{"formula": "Hg6S3Se2Te", "sg": "Cm, monoclinic", "xc": "DFT (PBEsol)", "average distance from the Hg site to its 4 nearest neighbors [angstrom]": 2.635}
{"formula": "ScTlSe2", "sg": "R-3m, rhombohedral", "case": "uniaxially strained by -3.6% along [0001], zero transverse strain", "xc": "PET-OMat-S (machine-learned potential)", "frequency of the lowest Γ-point optical mode (negative values denote imaginary frequencies) [cm⁻¹]": 52.82}
{"formula": "zinc-blende InP", "sg": "F-43m", "experimental value": "shear modulus = 34 GPa, Young's modulus = 89 GPa, C11 = 101.1 GPa (zincblende, 300 K), C12 = 57.6 GPa (cubic ZnS structure), C44 = 46 GPa (cubic ZnS structure)", "xc": "PET-OMAD-S (machine-learned potential)", "GH [GPa]": 31.61, "Hill-averaged Young's modulus [GPa]": 81.32, "C11 [GPa]": 90.39, "C12 [GPa]": 49.95, "C44 [GPa]": 42.64}
{"formula": "SrMgVO4", "sg": "I4mm, tetragonal", "case": "under 15 GPa pressure", "xc": "optB88-vdW", "density of states N(E) averaged over approximately EF ± 0.2 eV [states/eV per atom]": 0.295, "spin polarization around the Fermi energy [%]": 82.65, "largest local magnetic moment (spin contribution) [Bohr magnetons]": 0.730}